Calculated properties

formula	space group	case	method	remark	result
YRu2	P6_3/mmc, hexagonal	(21-30) face	r²SCAN+rVV10	-	surface energy 2.31 J/m2
Zr3SnO8	Cmm2, orthorhombic	spin polarization neglected	DFT-r2SCAN	-	density 6.32 g/cm³; cohesive energy 6.81 eV/atom
Ag3InGa2Se6	I-4, tetragonal	Cl_Se	a hydrogen-like model (on r²SCAN+rVV10's band mass)	a hydrogen-like estimate	defect's donor level by DD-RSH-CAM, below the conduction-band bottom 0.01 eV; defect's deepest level by DD-RSH-CAM, from the nearer band edge 0.01 eV
CdAlAsSe	Pca2_1, orthorhombic	-	DFT-r2SCAN	-	hole mass in the heaviest direction 1.40 mₑ; holes' distance to the next band at their edge 0.05 eV; holes' least distance to the next band, among the states near their edge 0.01 eV; distance from the holes' edge to the other spin's 0.00 eV